DFT results

r2SCAN+rVV10 gives the TiN/o-Hf0.5Zr0.5O2/TiN stack in short circuit ((001)-oriented Pca2_1 film, Ti-terminated (111) electrodes) (8 cation planes thick, ordered alloy, rock-salt TiN strained to fit the film, abrupt single-domain model, polarization counted from cubic fluorite, with Ta in place of all the outermost cations and 1/2 O added for each outermost cation at its top interface, polarized toward the top interface, at the interface that the polarization points away from) (remark: not checked against measurements) an O(film)–Ti(electrode) contacts per unit interface area of 22.7 per nm², a minimum distance between O in the film and Ti in the electrode of 2.07 Å, an average O(film)–Ti(electrode) bond length of 2.16 Å, a Zr(film)–Ti(electrode) contacts per unit interface area of 12.6 per nm², a minimum distance between Zr in the film and Ti in the electrode of 2.91 Å and an average Zr(film)–Ti(electrode) bond length of 3.42 Å.
r2SCAN+rVV10 gives an N-terminated TiN(111) / ZrO2 (001) (monoclinic, space group P21/c) / N-terminated TiN(111) capacitor with shorted electrodes (8 cation planes thick, clamped to the polar phase's lattice, twofold axis a along the polar phase's long axis, rock-salt TiN strained to fit the film, abrupt single-domain model, at the wider of its two interfaces) (remark: not checked against measurements; the film didn't stay uniform, so its phase and any polarization are only the starting ones; an electrode reconstructed; the film reconstructed here) an O(film)–Ti(electrode) contacts per unit interface area of 5.0 per nm², a minimum distance between O in the film and Ti in the electrode of 1.84 Å, an average O(film)–Ti(electrode) bond length of 1.93 Å, a Zr(film)–N(electrode) contacts per unit interface area of 5.0 per nm², a minimum distance between Zr in the film and N in the electrode of 2.20 Å and an average Zr(film)–N(electrode) bond length of 2.43 Å.
r2SCAN+rVV10 gives a shorted capacitor of polar (Pca21) HfO2 (001) between Ti-ended TiN(111) electrodes (10 cation planes thick, rock-salt TiN strained to fit the film, abrupt single-domain model, polarization counted from cubic fluorite, at the interface that the polarization points toward) (remark: not checked against measurements) an O(film)–Ti(electrode) contacts per unit interface area of 12.7 per nm², a minimum distance between O in the film and Ti in the electrode of 1.98 Å, an average O(film)–Ti(electrode) bond length of 2.12 Å, a Hf(film)–Ti(electrode) contacts per unit interface area of 28.0 per nm², a minimum distance between Hf in the film and Ti in the electrode of 2.84 Å and an average Hf(film)–Ti(electrode) bond length of 3.30 Å.